First-principles data

* GaAs, Ca_Ga, chemical potentials referenced to the elemental phases: rev-vdW-DF2 with HSE06 band edges (remark: a lower state may be missing; not checked against measurements) formation energy with Fermi level in mid gap 0.47 eV, most stable charge with Fermi level in mid gap -1 e